r2SCAN-L predicts that CdHg6SeTe2S4 (Cm) (remark: doubtful: it includes the strain energy of another functional's geometry) has an energy relative to the composition-weighted average of CdHg6SeTe6 and CdHg6SeS6 in their Imm2 forms of 9.542 meV/atom. CAM-B3LYP gives CdHg6SeTeS5 (Cm) an energy relative to the composition-weighted average of CdHg6SeTe6 and CdHg6SeS6 in their Imm2 forms of 10.67 meV/atom. r2SCAN-L predicts that CdHg6SeTe4S2 (Cm) (remark: doubtful: it includes the strain energy of another functional's geometry) has an energy relative to the composition-weighted average of CdHg6SeTe6 and CdHg6SeS6 in their Imm2 forms of 8.313 meV/atom.